In4AlGa3S2Se6 (P3m1) was studied in PET-OMat-S+D3(BJ) (machine-learned potential) (remark: doubtful: the cell and its end members may not have kept one structure), where its alloy formation enthalpy from the P3m1 parent compounds In₂Ga₂SSe₃ and In₂Al₂SSe₃ equals -5.006 meV per atom.
Within PBE+D3(BJ), In4Al3GaS2Se6 (P3m1) (remark: doubtful: the cell and its end members may not have kept one structure) is found to have an alloy formation enthalpy from the P3m1 parent compounds In₂Ga₂SSe₃ and In₂Al₂SSe₃ of -4.609 meV per atom.